## Hf$_2$Ir$_2$CoNiAl$_2$ [P-4m2, No. 115], platinum replacing iridium (Pt$_{\mathrm{Ir}}$) (site 1 of 2), 1 of 8 replaced
optPBE-vdW results
density of states within about 0.4 eV of the Fermi level: 0.540 states/eV per atom
spin polarisation near the Fermi level: 7.61 %
largest spin moment on one atom: 1.070 μB

## Ba$_4$Cu$_3$ [C2/m, No. 12]
PBEsol+D3(BJ) results
density of states within about 0.4 eV of the Fermi level: 0.867 states/eV per atom

## ScPd$_3$Au$_3$ [R-3, No. 148]
HSE06 results
remark: doubtful: it includes the strain energy of another functional's geometry
formation energy: -0.57 eV/atom

## Rh3BSn [I4/mcm], (100) surface, 11.4 Å film
r2SCAN+SOC results
density of states within about 0.2 eV of the Fermi level: 0.396 states/eV per atom

## orthorhombic CaVO3 [Pnma], (100) surface, 10.6 Å film
HSE06 results
remark: doubtful
electron affinity: 3.97 eV

## RbAgH$_2$Br$_4$ [I222, No. 23], (010) facet, 12.1-Å-thick slab
LDA results
remark: doubtful: it includes the strain energy of another functional's geometry
surface energy: 0.20 J/m2

## HfZrGa2 [Cc], Si substituting for Ga (next to 2 Ga, 3 Hf and 4 Zr), 1 in 16
HSE06 results
remark: doubtful: it includes the strain energy of another functional's geometry
substitution energy: -0.72 eV

## BaIrRh2In4 [R-3m]
PBEsol results
lowest optical phonon at the zone centre (negative if imaginary): 68.81 cm⁻¹

## In$_2$MnTeO$_8$ [Cmmm, No. 65], (100) facet, 9.9-Å-thick slab
r²SCAN results
mean distance to the nearest neighbour: 1.928 Å
distance between the film's outermost nuclei: 9.673 Å
shortest distance between two atoms: 1.754 Å

## YPdZnGe$_2$ [I-4m2, No. 119], lithium replacing palladium (Li$_{\mathrm{Pd}}$), 1 of 5 replaced
PBEsol results
density of states within about 0.4 eV of the Fermi level: 0.244 states/eV per atom

## WCr [Pm-3m], (110) surface, 10.6 Å film
PBEsol results
density of states within about 0.2 eV of the Fermi level: 0.906 states/eV per atom

## Rb$_2$KNaCu$_2$As$_2$ [Pm, No. 6]
PBEsol results
volume: 27.5 Å³/atom